Compound, Space group, Case, Functional, Remark, Result, lab value
Cd2Sn2S3Te, P4mm, -, PBEsol, -, density of states within about 0.4 eV of the Fermi level 0.176 states/eV per atom, -
La2Pt3InSi4, P-4m2, "point defect Pt_Si^0 (site 2 of 3), 30-site supercell, all Δμ = 0 relative to the elemental phases", HSE06, doubtful: it includes the strain energy of another functional's geometry, defect formation energy 1.07 eV, -
CrGa2S4, P-3m1, -, LDA, doubtful, magnetocrystalline anisotropy (positive for an easy axis) -0.042 meV/atom; magnetocrystalline anisotropy per volume (positive for an easy axis) -0.364 MJ/m³; orbital moment of the most magnetic element -0.011 μB, -
CrIr3, Pm-3m, "point defect Ru_Cr, 1 out of 8", HSE06, -, density of states within about 0.4 eV of the Fermi level 0.528 states/eV per atom; spin polarisation near the Fermi level 36.74 %; largest spin moment on one atom 2.982 μB, -
Ti6TaSiC4, P-6m2, "point defect V_C^0 (site 1 of 2), 48-site supercell, all Δμ = 0 relative to the elemental phases", r2SCAN+SOC, doubtful: it includes the strain energy of another functional's geometry, defect formation energy 2.55 eV, -
HgAl2SeTe3, P1, -, TM, -, calculated widest gap near the Fermi level 1.403 eV; calculated gap between filled and empty levels 1.403 eV, -
cubic perovskite SrFeO3, Pm-3m, "point defect Hf_Fe, 1 out of 7", HSE06, -, density of states within about 0.4 eV of the Fermi level 0.010 states/eV per atom; net spin moment of the cell 24 μB; largest spin moment on one atom 3.430 μB, -
Pt4Pd3, Immm, "(010) slab, film 3.9 angstroms in thickness", LDA, -, work function 5.66 eV, -
Al3B3N3SbP2, P31m, -, PBEsol, -, hole mass (harmonic mean over directions) 0.462 m_e; energy of mixing from AlBNP and AlBNSb in the P3m1 structure -4.381 meV/atom, -
Ti4Au4Al3In, Imm2, -, r2SCAN, -, calculated band gap 0.00 eV, -
LiNbO3-type ZnTiO3, R3c, "Pb substituting for Zn, 1 in 8", r2SCAN+rVV10+SOC, -, calculated widest gap near the Fermi level 2.127 eV; calculated gap between filled and empty levels 2.127 eV, undoped ZnTiO3 (R-3): band gap 3.1 eV
six-layer hexagonal BaRuO3, -, "point defect Se_O (site 2 of 2), 1 out of 18", HSE06, doubtful: it includes the strain energy of another functional's geometry, substitution energy 4.04 eV, -